DFT results

With RPBE, we obtain for one adsorbed Mo atom on a (111)-oriented Ir substrate compressed by 1.5% along both in-plane directions (remark: the same calculation in r2SCAN+rVV10 missed its lab check on metal adatoms) an adatom adsorption energy, E$_{ads}$ = E(slab+atom) − E(slab) − E(atom) of -4.388 eV.
With rev-vdW-DF2 on r2SCAN+rVV10 geometries, we obtain for Mg single atom on defective free-standing graphene with one C vacancy (remark: not checked against measurements) a barrier to cross the sheet from its landing position of 2.78 eV.
Calculations on the O atom (of those within 4 Å) whose 1s level changes most at an O vacancy holding two H (charge 0) in amorphous In-Ga-Zn-O (In:Ga:Zn = 2:1:1) with HSE06 on r2SCAN geometries (remark: such values missed their lab check; a learned potential made the glass; some sites include a lasting rearrangement of the glass) yield an average absolute ¹⁷O quadrupole coupling constant C_Q for 6 sites of 2.60 MHz, a ¹⁷O NMR quadrupolar coupling magnitude abs(C_Q), lowest of 6 sites of 1.58 MHz, a ¹⁷O C_Q magnitude (max of 6 sites) of 3.59 MHz and a site-to-site variation in the absolute ¹⁷O quadrupole coupling constant C_Q (1σ, 6 sites) of 0.65 MHz.
With HSE06, we obtain for interstitial N in beta-Ga2O3 in C2/m (charge +2, spin 1/2, about C1 symmetry, nucleus: O with 1 N at 1.30 Å and 2 Ga at 1.99 to 2.17 Å, 1.3 Å from the atom with the most spin) a p-projected spin magnetization within the atom's PAW sphere of 0.108 electrons.
With r2SCAN ΔSCF on r2SCAN+rVV10 geometries, we obtain for an O atom (in OH; bonded to H, and to C of the surface; accepting an H bond from O, donating an H bond to O) of reacted H2O2 (split into OH (on Si) and CH4O (with CH3 from the slab, with no bond to the surface)) on CH$_{3}$-terminated amorphous SiO$_{2}$ (4.1 Si-CH$_{3}$ nm⁻²) (adsorbate coverage of 0.69 per nm²) (remark: its lab check passed, but had no case like this; one small patch, and a learned potential made the glass; other products may be lower) an O 1s binding energy (referenced to the vacuum level of the adsorbate-free surface, calibrated to one measured line) of 538.17 eV, a ΔBE(O 1s) vs. the substrate peak of 0.83 eV, an initial-state contribution to the O 1s core-level shift relative to the substrate peak of 0.10 eV and a final-state contribution to the O 1s core-level shift relative to the substrate peak of 0.73 eV.
With LAK with a full core hole on r2SCAN geometries, we obtain for an O atom (neighbours Ga at 1.81 Å (which has 4 O), Zn at 1.86 Å (4 O), Zn at 2.03 Å (5 O)) in amorphous In-Ga-Zn-O (In:Ga:Zn = 1:1:4) (defect-free, melt-quenched sample 1, broadened by 1 eV, energy scale aligned to the experimental peak of ZnO) (remark: such values missed their lab check; a learned potential made the glass) an O K-edge absorption threshold (taken at a cross-section of 0.25 Mb) of 532.14 eV, a centroid energy of the O K-edge absorption spectrum between 528 and 548 eV of 538.59 eV, an O K-edge XAS peak position (1st of 3 peaks) of 535.3 eV, an energy of the 2nd of 3 peaks in the O K-edge XANES of 538.8 eV and an energy of the 3rd of 3 peaks in the O K-edge XAS spectrum of 545.2 eV.
With optB88-vdW//r2SCAN+rVV10, we obtain for the reaction Hf(NMe2)4 → C8H23HfN4* + H* (by C-H scission; Hf(NMe2)4 = tetrakis(dimethylamido)hafnium) at a full inhibitor layer of 2,2,6,6-tetramethyl-3,5-heptanedione (enol) (bound by Hthd → C11H19O2* + ½ H2; 1.3 per nm²) on clean (111) surface of copper (supercell area of 1.48 nm²) (remark: not checked against measurements; the inhibitors move aside, over an unknown barrier) an apparent barrier (transition state vs. separated reactants) of -0.18 eV, an activation barrier from the adsorbed state of 1.11 eV and a reaction energy with the products still adsorbed, referenced to the separated reactants of -0.40 eV.
Calculations on an interstitial Al atom in borosilicate glass with a B:Si ratio of 4:15 (charge q = +3, E$_{F}$ − E$_{VBM}$ = E$_{g}$/2, mean of the per-cell minimum-energy sites) with HSE06 on r2SCAN geometries (remark: not checked against measurements; the glass is a bond-switching model) yield an insertion energy relative to an isolated Al atom of 0.53 eV.
Calculations on a polar o-phase (Pca21) ZrO$_{2}$ (101) film with 6 layers of metal ions and vacuum on both sides (P along c, adsorption of 1 OH⁻ on the P+ surface and 1 H⁺ on the P− surface per 37 Å²) with r2SCAN+rVV10 (remark: not checked against measurements) yield a relaxation of the metal-layer spacing d_1,2 compared with the bulk crystal (first layer on the positive side of the polarization) of -9.6 %, a relaxation of the metal-layer spacing d_2,3 compared with the bulk crystal (first layer on the positive side of the polarization) of 1.6 %, a relaxation of the metal-layer spacing d_3,4 compared with the bulk crystal (first layer on the positive side of the polarization) of -1.1 %, a relaxation of the metal-layer spacing d_4,5 compared with the bulk crystal (first layer on the positive side of the polarization) of 4.8 % and a relaxation of the metal-layer spacing d_5,6 compared with the bulk crystal (first layer on the positive side of the polarization) of -10.8 %.
Calculations on the reaction O-H* + MoO2Br2 → O-MoO2Br* + HBr on a-TiO$_{2}$ (4.1 OH/nm²) (A = 1.46 nm², P = 10 Pa) with transition-state theory on r2SCAN+rVV10 (remark: this method missed its lab check on sticking probabilities; a higher saddle may lie on the way; a lower path may exist; one patch of a glass that a learned potential made) yield an Arrhenius activation energy of the surface reaction starting from the adsorbed state at 250 °C of 0.45 eV, a log10 of the prefactor of the reaction from the adsorbed state in s⁻¹ at 250 °C of 13.3, a log10 of the rate constant from the adsorbed state in s⁻¹ at 250 °C of 8.9, a log10 of the backward rate constant (s⁻¹) at 250 °C of 11.1 and a log10 of the reaction probability per surface collision at 250 °C of 0.0.
With rev-vdW-DF2, we obtain for CH$_{3}$CH(CH$_{3}$)O(a) → CH$_{3}$C(CH$_{3}$)O(a) + H(a) on the Ru(0001) facet (remark: this method missed its lab check) an activation energy from the adsorbed reactant of 0.77 eV.
Calculations on the model's 2 Ti atoms bonded to three N and one O in the electrode in a stack of TiN(111)/o-Hf$_{0.5}$Zr$_{0.5}$O$_{2}$/TiN(111) capacitor with PBEsol on r2SCAN geometries (remark: atoms' shifts narrowly missed their lab check; one small model of the interface; the stack's own moments are left out) yield an average initial-state Ti 2p core-electron binding energy shift (ΔCEBE) from the mean line in the electrode interior of -0.61 eV, a min. initial-state Ti 2p BE shift vs. the mean BE inside the electrode of -0.67 eV and a maximum initial-state ΔE$_{B}$(Ti 2p) relative to the mean E$_{B}$ inside the electrode of -0.55 eV.
Calculations on a V_O in an m-HfO$_{2}$(010) stack with Mo(110) electrodes on both sides and 5.6 excess O/nm² (in m-HfO$_{2}$, 9.5 Å from the outermost atomic plane of the electrode at interface 2, coordinated by 4 Hf, 9.4×10¹³ cm⁻²) with r2SCAN (remark: one site in one model) yield a q at E$_{F}$ of the electrode of 0.00 e, a Bader electron transfer from the defect to the electrode of 0.00 and a shortest Hf···Hf distance across the vacancy site of 3.39 angstrom.
Calculations on Mg solute atom at the Σ9 (114) symmetric tilt grain boundary about the [1$\bar{1}$0] axis in body-centred cubic Mo (one impurity atom per 0.84 nm²) with r2SCAN (remark: only its sign was checked against measurements) yield a Δ(2γ_int) per solute atom in the Rice-Wang model, solute in the as-cleaved position (negative = embrittling) of -0.78 eV and a ΔW$_{sep}$ (solute at its as-cleaved surface site) of -0.15 J m-2.
Calculations on N on O's site in amorphous InGaZnO4 (at an O site originally bonded to Ga at 2.02 Å, In at 2.11 Å, In at 2.16 Å, In at 2.29 Å) with HSE06 (relaxed in HSE06) (remark: a learned potential made the glass; not checked against measurements, and a related check on crystals missed; one site in one model; includes a lasting rearrangement of the glass) yield a correlation energy U including structural relaxation of -0.41 eV.
With r2SCAN, we obtain for an O atom (bonded to 2 In and 1 Ga; 3.84 Å from the defect) at an O vacancy holding one H (charge +1; as H on metal; the missing O was bonded to 3 In; nearest metals In at 2.1 Å, In at 2.1 Å, In at 2.1 Å, Ga at 3.5 Å and In at 3.8 Å) in amorphous In-Ga-Zn-O (In:Ga:Zn = 3:1:1) (remark: not checked against measurements; a learned potential made the glass; without the cell's charged background, about 0.2 eV higher per unit of positive charge; with the core hole its sign may differ) an initial-state chemical shift of the O 1s binding energy from its mean in the defect-free film of 0.21 eV and an O 1s binding energy shift in the initial-state approximation, relative to the same atom without the defect of -0.02 eV.
Calculations on the gas-phase dissociation WCl5(NEtMe) → WCl4(NEtMe) + Cl with r2SCAN-D4//ωB97X-D3(BJ) (remark: not checked against measurements) yield an energy required to break the bond at T = 0 K of 2.57 eV.
With PBE0-D3(BJ) on r2SCAN+rVV10 geometries, we obtain for the reaction Al-O + NH3 → Al-NH2 + H-O of one molecule with one Al-O bond in amorphous Al2O3 (at one 1.88 Å bond picked for a low transition state, with the attacked Al bonded to 5 O, and the leaving O to 3 Al at angles of 94° and 131° to the bond) (remark: the same calculation in r2SCAN+rVV10 missed its lab check on reaction energies; a learned potential made the glass; other bonds change too; the search is unsure in glasses with a metal; the attacked bond doesn't fully break) a ΔE$_{rxn}$ (vs. free molecule + empty glass, negative = favourable) of 0.03 eV.
With HSE06, we obtain for tetragonal (P42/nmc) HfO$_{2}$:Sc,F with Sc at a cation-site fraction of 12.5% and F at an anion-site fraction of 6.25% (fully relaxed Hf$_{28}$Sc$_{4}$O$_{60}$F$_{4}$ supercell, one special quasi-random structure) (remark: the same calculation in r2SCAN+rVV10 missed its lab check; the tetragonal cell is distorted, and is tetragonal only on average) a direction-averaged clamped-strain static permittivity of 24.8, a minimum principal static dielectric constant (clamped, constant strain) of 18.8, a middle principal static relative permittivity at fixed strain of 26.4 and a largest principal static relative permittivity ε^S of 29.2.
Calculations on an O atom (bonded to 2 In, 1 Ga and 1 Zn; 3.79 Å from the defect) at an O vacancy holding one H (charge -1; as H on metal; the missing O was bonded to 1 In and 2 Zn; nearest metals Zn at 1.9 Å, Zn at 2.2 Å, In at 2.4 Å, In at 2.8 Å and Zn at 3.1 Å) in amorphous In-Ga-Zn-O (In:Ga:Zn = 2:1:3) with r2SCAN (remark: such values missed their lab check; a learned potential made the glass; it may ionize in a larger cell; metals trap two of the electrons, and in HSE06 such forms are almost never as stable as charge +1) yield an oxygen-17 quadrupolar coupling C_Q of 3.34 MHz and a η (EFG) of 0.71.
Calculations on Sb on Zn's site in wurtzite ZnO in P63mc with DD-RSH-CAM (remark: a charge may not be stable) yield a no-phonon line energy for hole trapping by the defect in charge state +2 of 2.33 eV, a lattice relaxation energy for hole capture by the +2 charge state of 0.99 eV, a mean phonon energy E$_{ph}$ for capture of a hole by the +2 charge state of 74 meV, a lower bound on the Huang–Rhys factor S for hole capture in charge state +2 of 13.3, a classical activation energy for non-radiative capture of a hole by the defect with charge +2 of 0.45 eV and an E$_{em}$ (radiative h⁺ capture, initial charge +2) of 1.34 eV.
Calculations on the etch step (*N)2(*NH)Si(OH) + HCl(g) → (*N)2SiCl(OH)···*NH2 (HCl adding across the Si-N back bond (to *NH)) on β-Si$_{3}$N$_{4}$(0001) with a mixed termination of 6.0 OH nm⁻² and 6.0 NH nm⁻² (in-plane cell area of 1.50 nm²) with r2SCAN+rVV10 (remark: one edge is a state of the slab's back; the surface is metastable, as it has a lower form) yield a highest occupied level of the slab relative to the vacuum level before reaction of -6.62 eV and a pre-reaction lowest unoccupied energy level of the slab with respect to vacuum of -1.99 eV.
Calculations on the copper interstitial in tetragonal W$_{2}$N in I4$_{1}$/amd with PBEsol on r2SCAN geometries (remark: not checked against measurements; the host's order may not be its lowest; it pushes an atom of N off its site) yield a solution energy of Cu relative to bulk Cu of 4.09 eV.
With HSE06, we obtain for nickel replacing hafnium in monoclinic HfO$_{2}$ (charge 0, spin 1, about C1 symmetry, nucleus: O with 1 Ni at 1.86 Å and 2 Hf at 2.05 to 2.12 Å, 1.86 Å from the atom with the most spin) (remark: the ground state is unsure) a principal component of A(¹⁷O) with the smallest absolute value of 2.61 MHz, a principal component of A(¹⁷O) with the second-largest magnitude of -5.58 MHz, an oxygen-17 hyperfine interaction tensor eigenvalue farthest from zero of -8.20 MHz and a core-polarization contribution to the ¹⁷O isotropic hyperfine coupling constant of -2.19 MHz.
With ωB97M-V//ωB97X-D3(BJ), we obtain for gaseous SnMe3(SiCl3) (name: trimethyl(trichlorosilyl)tin) an RMS radius of the vertically ionized orbital of 2.4 angstrom.
With r2SCAN, we obtain for the interfacial carbon interstitial in coincidence-matched tetragonal MoSi$_{2}$(110)/3C-SiC(111) with the SiC slab terminated by Si (areal solute density 1/0.71 nm⁻², commensurate 4:9 surface cells, θ = 0.1°, ε(SiC) = -2%, -2.3%) (remark: this method missed its lab check; an idealized interface, with no sites tried inside the SiC; includes a transfer of charge that parted faces wouldn't have) a Δ(2γ_int) per solute atom in the Rice-Wang model, solute on the SiC fracture surface (negative = embrittling) of 0.45 eV and a ΔW$_{sep}$ (solute on the SiC fracture surface) of 0.10 J m-2.
With r2SCAN+rVV10, we obtain for one NO molecule in hydrogenated amorphous silicon nitride (SiN:H) with 20% H (modelled as Si44N62H26) (at one cell's bottleneck, centred 0.99 Å from the nearest atom of the undisturbed glass, closest contact N to Si 1.99 Å, at the transition state) (remark: the glass is a bond-switching model; the search can miss sites where the gas takes an electron or reacts; for the intact gas, which may also react with the glass; the gas reacts beyond the saddle; the gas is partly an ion, which semilocal DFT favours; some of the gas's spin passes to the glass) a highest harmonic frequency of the guest (host atoms fixed) of 1720 cm⁻¹, a 2nd highest guest harmonic frequency in the frozen-host approximation of 440 cm⁻¹, a rigid-host harmonic frequency ω of guest mode 3 (in descending order of frequency) of 380 cm⁻¹, a 4th highest harmonic vibrational wavenumber of the guest in the rigid glass of 320 cm⁻¹ and a 5th highest harmonic vibrational wavenumber of the guest in the rigid glass of 310 cm⁻¹.
With LC-ωPBE-D3(BJ)/SMD//B3LYP-D4, we obtain for the aqueous Ge(OH)$_{3}$-OGe(OH)$_{3}$ + HF$_{2}$⁻ reaction (Ge–O cleavage, GeO$_{2}$ cluster model) (3 additional explicit H₂O, etchant at 1 mol L⁻¹, associative reaction path) (remark: this method missed its lab check) a ΔG of the reactant complex vs. separated reactants (25 °C) of 2.9 kJ/mol, a Gibbs free energy of the first transition state (Ge-F bond formation) relative to the separated reactants at 25 °C of 21.5 kJ/mol, a relative Gibbs energy of intermediate 1 (adduct, 25 °C, separated reactants = 0) of 15.6 kJ/mol, a relative free energy of the second transition structure (H transfer) at 25 °C, with the sum of the isolated reactants set to zero of 18.9 kJ/mol, a relative Gibbs energy of the adduct INT2 (25 °C, separated reactants as zero) of 20.0 kJ/mol and a Gibbs energy ΔG of the Ge–O bond-breaking transition state TS3 at 25 °C referenced to infinitely separated reactants of 27.3 kJ/mol.
Calculations on O-site N in amorphous In-Zn mixed oxide ([In]:[Zn] = 1:5) (O site whose first shell was Zn (1.96, 1.98, 2.00 Å) and In (2.23 Å), electron chemical potential at the CBM, atomic chemical potentials set by ½N$_{2}$ and ½O$_{2}$) with HISS (remark: a learned potential made the glass; not checked against measurements, and a related check on crystals missed; one site in one model) yield a defect formation energy, q = +1 of 6.19 eV and a defect formation energy, q = -1 of 3.90 eV.
With PBEsol, we obtain for cation–anion codoped Pca2₁ HfO$_{2}$ (Nb on 3.12% of cation sites, N on 1.56% of anion sites) (zero external stress, single Hf$_{31}$NbO$_{63}$N SQS cell, concerted ferroelectric switching via tetragonal geometry) (remark: not checked against measurements) a ferroelectric switching barrier of 82.8 meV per formula unit, a reaction energy of polarization switching, E$_{final}$ − E$_{initial}$, without dopant rearrangement of -1.3 meV per formula unit and a spontaneous polarization P$_{s}$ (half the switched charge along c) of 54.3 μC/cm2.
With rev-vdW-DF2, we obtain for Al(CH3CH(CH2)CH3)2(dmap) adsorbed on Al/Ni-terminated NiAl(110) (dmap: 1-dimethylamino-2-propoxide) (remark: this method missed its lab check on binding energies) an adsorption Gibbs free energy ΔG$_{ads}$(T, p) at T = 200 °C and p = 10 Pa, harmonic approximation of -0.32 eV, an adsorption Gibbs free energy ΔG$_{ads}$(T, p) at T = 300 °C and p = 10 Pa, harmonic approximation of -0.01 eV and an adsorption Gibbs free energy ΔG$_{ads}$(T, p) at T = 400 °C and p = 10 Pa, harmonic approximation of 0.29 eV.
With r2SCAN-D4//ωB97X-D3(BJ), we obtain for the removal of one bromine atom from an isolated InF$_{2}$Br molecule to leave InF$_{2}$ (remark: not checked against measurements) an energy required to break the bond at T = 0 K of 3.09 eV.